When ordered Na0.5Li1.5Pt (P-6m2, #187) is calculated with r2SCAN+rVV10, for the best-conducting or the mean polarisation, the ħω_p of the lowest plasmon (most conductive polarisation or polarisation average) is 7.49 eV.

When KCuTe2 (I4/mmm, #139) is calculated with r2SCAN+rVV10, for the best-conducting or the mean polarisation, the ħω_p of the lowest plasmon (most conductive polarisation or polarisation average) is 2.75 eV.

When PdTeBr (P4_2/mmc, #131) is calculated with r2SCAN+rVV10, for the best-conducting or the mean polarisation, the ħω_p of the lowest plasmon (most conductive polarisation or polarisation average) is 4.00 eV.

We ran r2SCAN, for the best-conducting or the mean polarisation on Ba3Al4Ge4 (Immm, #71) and found that its ħω_p of the lowest plasmon (most conductive polarisation or polarisation average) is 12.25 eV.

When MoSi2-type Zr2Cu is calculated with r2SCAN, for the best-conducting or the mean polarisation, the ħω_p of the lowest plasmon (most conductive polarisation or polarisation average) is 15.58 eV.

We ran PBEsol, for the best-conducting or the mean polarisation on Li2Au2Sn (R-3m, #166) (wavelength: 633, thickness: 10) and found that its ħω_p of the lowest plasmon (most conductive polarisation or polarisation average) is 10.08 eV.

We ran r2SCAN+rVV10, for the best-conducting or the mean polarisation on CdSb7As (Cm, #8) (wavelength: 633, thickness: 10) and found that its ħω_p of the lowest plasmon (most conductive polarisation or polarisation average) is 15.00 eV.

We ran r2SCAN, for the best-conducting or the mean polarisation on Mg2Zr2S5 (P-3m1, #164) and found that its ħω_p of the lowest plasmon (most conductive polarisation or polarisation average) is 19.39 eV.

When Ga4Al6Sn (I4/mmm, #139) is calculated with r2SCAN, for the best-conducting or the mean polarisation, the ħω_p of the lowest plasmon (most conductive polarisation or polarisation average) is 14.93 eV.

We ran r2SCAN, for the best-conducting or the mean polarisation on Pd2Sb (Fm-3m, #225) and found that its ħω_p of the lowest plasmon (most conductive polarisation or polarisation average) is 15.32 eV.

We ran r2SCAN, for the best-conducting or the mean polarisation on YGaAl (P-6m2, #187) and found that its ħω_p of the lowest plasmon (most conductive polarisation or polarisation average) is 13.84 eV.

When Sc2RuRh5C (I4mm) is calculated with r2SCAN, for the best-conducting or the mean polarisation, the ħω_p of the lowest plasmon (most conductive polarisation or polarisation average) is 10.02 eV.